Calculated properties

According to DFT (r2SCAN), triclinic ZnLa₃Ge (space group P1̄) has a μ_0M_s of 0.081 T and a spin polarization of the density of states at the Fermi level of 24 %. According to r²SCAN+rVV10, tetragonal Bi₂Au₂Sr (space group I4/mmm) has an Au–Au nearest-neighbor distance of 2.62 Å, a nearest-neighbour Au–Bi distance of 3.01 Å and a nearest-neighbour Sr–Au distance of 3.52 Å. At the r²SCAN+U+rVV10 level, trigonal NpCuKCl₆ (space group P3̄1c) shows a magnetic moment of 0.33 μB/atom. According to r²SCAN+rVV10, monoclinic Mg₂AgRbBr₆ (space group C2/c) has a Rb-site Vzz of -2.97 ×10²¹ V/m², a Rb-site field-gradient asymmetry parameter of 0.12, an unsigned quadrupole coupling constant (QCC) of Rb of 9.57 MHz, a position of the highest-frequency peak in the rubidium NQR spectrum of 4.80 MHz, an Ag-site Vzz of -6.15 ×10²¹ V/m² and an Ag-site field-gradient asymmetry parameter of 0.02. At the r²SCAN+rVV10 level, monoclinic VSI (space group P2₁/m) shows a cell volume per atom of 25.5 Å3/atom. According to DFT (r2SCAN), tetragonal Al₂IrV (space group P4/mmm) has a nearest-neighbour Ir–Al distance of 2.58 Å and a nearest-neighbour V–Al distance of 2.71 Å. According to hybrid DFT (HSE06), monoclinic ULiBr₅ (space group C2/c) has a computed band gap Eg of 3.06 eV. At the r²SCAN+U+rVV10 level, KCdVCl6 (space group Cc) shows an energy above hull (E_hull) of 21 meV atom⁻¹ and a crystal density of 2.82 g/cm3. At the DFT (r2SCAN) level, NaTl2BiF6 (space group P21/c) shows a nearest-neighbour Bi–F distance of 2.26 Å, a nearest-neighbour Na–F distance of 2.28 Å and a nearest-neighbour Tl–F distance of 2.81 Å. At the DFT (r2SCAN) level, cubic GaRhBa (space group P2₁3) shows a σ_abs/V for a small spherical nanoparticle in water at λ = 400–700 nm of 22 μm²/μm³ and a σ_abs/V for a small spherical nanoparticle in water at λ = 700–1350 nm of 6.6 μm²/μm³. At the DFT (r2SCAN) level, cubic Al₂NiHf₃N (space group Fd3̄m) shows a C11 of 345 GPa, a C12 of 89.4 GPa and a C44 of 127 GPa. According to DFT (r2SCAN), orthorhombic Zn₅RhZr₆ (space group Immm) has a nearest-neighbour Zr–Rh distance of 2.86 Å and a nearest-neighbour Zr–Zn distance of 2.86 Å.